Simulation summary

We ran r²SCAN on Ni<sub>4</sub>Sr<sub>3</sub>Li<sub>3</sub>N<sub>4</sub> (space group Immm, No. 71) and found that its formation energy is -0.6 eV/atom.
When Sc<sub>4</sub>C<sub>5</sub> (space group Pbam, No. 55) is calculated with r²SCAN, the formation energy is -0.5 eV/atom.